[optB88-vdW] chalcopyrite ZnSiP2, Rh substituting for Si (Rh_Si), 12.5% Rh (remark: doubtful: the moment doesn't fit the electron count, so bands are partly filled on this k-mesh): net spin moment of the cell = 0.828 μB, largest spin moment on one atom = 0.311 μB
[DFT-LDA] wurtzite ZnS (P63mc), B substituting for Zn, 1 in 18 (remark: doubtful): net spin moment of the cell = 0.234 μB, largest spin moment on one atom = 0.044 μB
[r²SCAN+D3(BJ)-ATM] MgZn5S5Se (P3m1), P substituting for Se, 1 in 4 (remark: doubtful: the moment doesn't fit the electron count, so bands are partly filled on this k-mesh): net spin moment of the cell = 0.556 μB, largest spin moment on one atom = 0.165 μB
[mTASK] LuGe2TaO8 (I-4), neutral Ge vacancy (site 1 of 2), 24-atom cell: net spin moment of the cell = 4 μB, largest spin moment on one atom = 0.758 μB